Simulation summary

With r²SCAN, we obtain for In2AlGaN2Sb2 (space group Pm) a lowest ω_opt(Γ) (< 0 if imaginary) of 36.23 1/cm.

Calculations on Si2N2O (space group Cmc21) (-0.8% biaxial strain in the (100) plane) with PBEsol yield a lowest ω_opt(Γ) (< 0 if imaginary) of 188.8 1/cm, a lattice thermal conductivity at 300 K, averaged over x, y and z of 79.00 W/m-K and a mean κ_lat of the monoisotopic crystal at T = 300 K of 80.16 W/m-K.

With LDA, we obtain for sulphur (space group Cmme) (at 2 gigapascals) a lowest ω_opt(Γ) (< 0 if imaginary) of 97.28 1/cm.

With PBEsol, we obtain for In2BN2P (space group Imm2) a lowest ω_opt(Γ) (< 0 if imaginary) of 105.8 1/cm.

Calculations on ScBi2S4Br (space group C2/m) with HSE06 yield a lowest ω_opt(Γ) (< 0 if imaginary) of 41.58 1/cm.

Calculations on Ba3Ti2O7 (space group Fmm2) (at 7.5 gigapascals) with r²SCAN yield a lowest ω_opt(Γ) (< 0 if imaginary) of 62.16 1/cm, a relative permittivity ε_r (electronic contribution, averaged over directions) of 5.197 and a static refractive index n(0) averaged over directions of 2.280.

With r²SCAN, we obtain for half-Heusler MgAuSn (space group F-43m) a lowest ω_opt(Γ) (< 0 if imaginary) of 131.2 1/cm.

Calculations on HfZr2Co6Sn3 (space group Immm) with PBEsol yield a lowest ω_opt(Γ) (< 0 if imaginary) of 100.1 1/cm.